First-principles data

| Crystal | Case | Method | Remark | N–Sb nearest-neighbour bond length for charge -1 [Å] | off-center displacement of N (charge state -1) [Å] |
|---|---|---|---|---|---|
| stibnite Sb2S3 | N dopant on a S site, Wyckoff position 4c, coordinated by 3 Sb at an average distance of 2.75 Å | hybrid DFT (HSE06) | this charge state isn't settled | 2.10 | 0.72 |